When a free-standing 2D crystal of SnZrSe₂Te₂ is calculated with PBE (remark: doubtful), the density of states within about 0.2 eV of the Fermi level is 0.209 states/eV per atom.
When W₂MoGeSi₅ (#8) (+3% biaxial strain in the (100) plane) is calculated with rVV10, the density of states within about 0.2 eV of the Fermi level is 0.135 states/eV per atom.
When TiN is calculated with PBEsol, the density of states within about 0.2 eV of the Fermi level is 0.408 states/eV per atom, the mean Fermi velocity is 7.229 10⁵ m/s, the shear modulus (Hill average) is 204.2 GPa, the Young's modulus (Hill average) is 500.7 GPa, the elastic constant C11 is 654.2 GPa and the elastic constant C12 is 129.7 GPa. Experimentally, TiN (Fm-3m) has a shear modulus of 210 GPa (polycrystal, 298 K), a Young's modulus of 350 GPa, a C11 of 625 GPa (cubic) and a C12 of 165 GPa (cubic).
When LiCd₂Al₂ (#129) (on the lattice of LiZn2Al2) is calculated with PBE (remark: doubtful), the density of states within about 0.2 eV of the Fermi level is 0.292 states/eV per atom.
We ran PBE on MnFe (P4/mmm) (-3% biaxial strain in the (100) plane) (remark: doubtful) and found that its density of states within about 0.2 eV of the Fermi level is 1.510 states/eV per atom, its mean Fermi velocity is 3.199 10⁵ m/s, its energy relative to the unstrained cell is 38.60 meV/atom and its mean in-plane stress, positive in tension is -20.63 GPa.
When ScNbSe₄ (#187) (+1.2% biaxial strain in the (0001) plane) is calculated with PBE+D3(BJ), the density of states within about 0.2 eV of the Fermi level is 1.080 states/eV per atom and the mean in-plane stress, positive in tension is 1.468 GPa.
We ran r²SCAN+rVV10 on C15 NbCr₂ (+3% biaxial strain in the (001) plane) and found that its density of states within about 0.2 eV of the Fermi level is 0.896 states/eV per atom.
When NbMoS₂Se₂ (#187) (+1.5% biaxial strain in the (0001) plane) is calculated with MS2, the density of states within about 0.2 eV of the Fermi level is 0.517 states/eV per atom.
When Ba₂RuNbO₆ (#123) (at 1.5 GPa) is calculated with SCAN, the density of states within about 0.2 eV of the Fermi level is 0.271 states/eV per atom, the spin polarisation near the Fermi level is 7.90 % and the largest spin moment on one atom is 0.106 μB.
We ran PBE on Ba₃Al₂Si₂ (#71) and found that its density of states within about 0.2 eV of the Fermi level is 0.445 states/eV per atom.
We ran PBE on C54-TiSi₂ and found that its density of states within about 0.2 eV of the Fermi level is 0.366 states/eV per atom.
When HfTi4C2N3 (R3m) (+1% biaxial strain in the (0001) plane) is calculated with PBEsol, the density of states within about 0.2 eV of the Fermi level is 0.289 states/eV per atom, the energy relative to the unstrained cell is 3.555 meV/atom and the mean in-plane stress, positive in tension is 5.745 GPa.